First-principles data

[G0W0@ωB97X-D3(BJ)//ωB97X-D3(BJ)] gaseous Ru(C6H6)(cod), name: (benzene)(1,5-cyclooctadiene)ruthenium (remark: not checked against measurements): binding energy of occupied level 13, counted from the highest, with levels of like energy grouped = 13.9 eV, binding energy of occupied level 14, counted from the highest, with levels of like energy grouped = 14.5 eV, binding energy of occupied level 15, counted from the highest, with levels of like energy grouped = 14.9 eV, binding energy of occupied level 16, counted from the highest, with levels of like energy grouped = 15.1 eV, binding energy of occupied level 17, counted from the highest, with levels of like energy grouped = 15.2 eV, binding energy of occupied level 18, counted from the highest, with levels of like energy grouped = 15.8 eV
[G0W0@ωB97X-D3(BJ)//ωB97X-D3(BJ)] gaseous BMe(OMe)2, name: dimethoxy(methyl)borane (remark: not checked against measurements): binding energy of occupied level 13, counted from the highest, with levels of like energy grouped = 22.2 eV, binding energy of occupied level 14, counted from the highest, with levels of like energy grouped = 22.9 eV, binding energy of occupied level 15, counted from the highest, with levels of like energy grouped = 23.0 eV, binding energy of occupied level 16, counted from the highest, with levels of like energy grouped = 31.2 eV, binding energy of occupied level 17, counted from the highest, with levels of like energy grouped = 32.1 eV
[G0W0@ωB97X-D3(BJ)//ωB97X-D3(BJ)] gaseous W(CO)4, name: tetracarbonyltungsten (remark: not checked against measurements): binding energy of occupied level 13, counted from the highest, with levels of like energy grouped = 34.6 eV